At the r2SCAN+rVV10 level, Cs3La2US6 (space group C2/m) shows an E(VB) − E(VB−1) in the spin channel of the valence-band maximum of 0.02 eV.
According to r2SCAN+rVV10, C18H18CoN4O6 (space group P-1, No. 2) has an E(VB) − E(VB−1) in the spin channel of the valence-band maximum of 0.10 eV and a magnitude of the VBM offset between spin channels of 0.34 eV.
According to r2SCAN+U, Co1 K1 O4 Ti1 (space group I-4, No. 82) has an E(VB) − E(VB−1) in the spin channel of the valence-band maximum of 0.37 eV.
According to r2SCAN, MnPaTeS2 (space group P21/m) has an E(VB) − E(VB−1) in the spin channel of the valence-band maximum of 0.27 eV.
According to r2SCAN, Ba2 N2 Np1 O2 (space group I4/mmm, No. 139) has an E(VB) − E(VB−1) in the spin channel of the valence-band maximum of 0.46 eV.
At the r2SCAN+rVV10 level, Eu2 Ge1 Se4 (space group P21, No. 4) shows an E(VB) − E(VB−1) in the spin channel of the valence-band maximum of 0.00 eV and a magnitude of the VBM offset between spin channels of 1.81 eV.
According to r2SCAN+U, Mg2 O3 V1 (space group P-3m1, No. 164) has an E(VB) − E(VB−1) in the spin channel of the valence-band maximum of 0.00 eV.
According to r2SCAN, F6 Pu1 Rb3 (space group P21/c, No. 14) has an E(VB) − E(VB−1) in the spin channel of the valence-band maximum of 0.00 eV.
According to r2SCAN+U, Ce1 I6 K1 Li2 (space group R3, No. 146) has an E(VB) − E(VB−1) in the spin channel of the valence-band maximum of 0.45 eV and a magnitude of the VBM offset between spin channels of 0.45 eV.
At the r2SCAN+rVV10 level, C14H12CoN2O10 (space group P-1, No. 2) shows an E(VB) − E(VB−1) in the spin channel of the valence-band maximum of 0.16 eV and a magnitude of the VBM offset between spin channels of 0.36 eV.
At the r2SCAN+U level, Cl6 Fe1 Li1 Rb2 (space group Fm-3m, No. 225) shows an E(VB) − E(VB−1) in the spin channel of the valence-band maximum of 0.00 eV.
According to r2SCAN+rVV10, Cl8 Na1 Pb2 Pu1 (space group P2/m, No. 10) has an E(VB) − E(VB−1) in the spin channel of the valence-band maximum of 0.05 eV and a magnitude of the VBM offset between spin channels of 1.40 eV.
At the r2SCAN+rVV10 level, C12H16Cl2CuN4O8 (space group P-1, No. 2) shows an E(VB) − E(VB−1) in the spin channel of the valence-band maximum of 1.03 eV and a magnitude of the VBM offset between spin channels of 0.73 eV.
At the r2SCAN+U level, Fr1 O8 P2 U1 (space group P-3m1, No. 164) shows an E(VB) − E(VB−1) in the spin channel of the valence-band maximum of 0.13 eV and a magnitude of the VBM offset between spin channels of 0.18 eV.
According to r2SCAN, Cr1 Cs1 O6 Te1 (space group P312, No. 149) has an E(VB) − E(VB−1) in the spin channel of the valence-band maximum of 0.74 eV.
According to r2SCAN+U, Hf1 Mg1 O6 V2 (space group P1, No. 1) has an E(VB) − E(VB−1) in the spin channel of the valence-band maximum of 0.03 eV.
At the r2SCAN+U+rVV10 level, Br6 Ni1 Tl1 V1 (space group C2, No. 5) shows an E(VB) − E(VB−1) in the spin channel of the valence-band maximum of 0.07 eV.
At the r2SCAN+U level, Cr1 K1 O4 Sn1 (space group Pm, No. 6) shows an E(VB) − E(VB−1) in the spin channel of the valence-band maximum of 0.16 eV.
According to r2SCAN, In1 Mg1 S4 V1 (space group Imma, No. 74) has an E(VB) − E(VB−1) in the spin channel of the valence-band maximum of 0.00 eV.
According to r2SCAN+U, Fe1 O6 V2 (space group P42nm, No. 102) has an E(VB) − E(VB−1) in the spin channel of the valence-band maximum of 0.00 eV.
At the r2SCAN+U level, Cd2 Mn1 O6 Sb1 (space group C2/m, No. 12) shows an E(VB) − E(VB−1) in the spin channel of the valence-band maximum of 0.20 eV.
According to r2SCAN+U, CoSc2SnO6 (space group R3) has an E(VB) − E(VB−1) in the spin channel of the valence-band maximum of 0.00 eV.
At the r2SCAN level, CeNpS4 (space group P4/mmm) shows an E(VB) − E(VB−1) in the spin channel of the valence-band maximum of 0.02 eV.
According to r2SCAN+U, double perovskite Pb2MnWO6 (space group Pnma, No. 62) has an E(VB) − E(VB−1) in the spin channel of the valence-band maximum of 0.00 eV.
At the r2SCAN+U level, Ca4Mn2Al2O11 (space group Fmmm) shows an E(VB) − E(VB−1) in the spin channel of the valence-band maximum of 0.64 eV.
According to r2SCAN+U, Fe1 Mg7 O16 Si4 (space group P-1, No. 2) has an E(VB) − E(VB−1) in the spin channel of the valence-band maximum of 1.89 eV and a magnitude of the VBM offset between spin channels of 0.84 eV.
At the r2SCAN+rVV10 level, Cs3K2P4 (space group C2/m) shows an E(VB) − E(VB−1) in the spin channel of the valence-band maximum of 0.40 eV.
According to r2SCAN, PdCrGeO6 (space group P42nm) has an E(VB) − E(VB−1) in the spin channel of the valence-band maximum of 0.00 eV.
According to r2SCAN+U, Cd1 Co1 O8 Pu2 (space group Cmmm, No. 65) has an E(VB) − E(VB−1) in the spin channel of the valence-band maximum of 0.23 eV.
According to r2SCAN, Cs2 Ir1 O6 Pd1 (space group P-3m1, No. 164) has an E(VB) − E(VB−1) in the spin channel of the valence-band maximum of 0.00 eV.
According to r2SCAN, K2 O6 Pm1 Pu1 (space group Fm-3m, No. 225) has an E(VB) − E(VB−1) in the spin channel of the valence-band maximum of 0.00 eV.
According to r2SCAN, Ge2 Hg1 Np1 O8 (space group C2/m, No. 12) has an E(VB) − E(VB−1) in the spin channel of the valence-band maximum of 0.12 eV.